We ran RPBE on r2SCAN geometries on Ge(i) migration in zirconium diboride (space group P6/mmm) (remark: not checked against measurements; may not be converged with the cell's size) and found that its solution energy at the highest saddle point, relative to bulk Ge is 13.07 eV.
When Cr(i) migration in niobium (space group Im-3m) is calculated with optB86b-vdW on r2SCAN geometries (remark: not checked against measurements), the solution energy at the highest saddle point, relative to bulk Cr is 3.21 eV.